Calculated properties

According to PBEsol, Ni6CoIrSi8 (space group Pm) has a mean atomic volume of 12 Å3/atom.
At the vdW-DF-cx level, ordered In0.5Ga0.5Se (space group R3m) shows a mean atomic volume of 27 Å3/atom.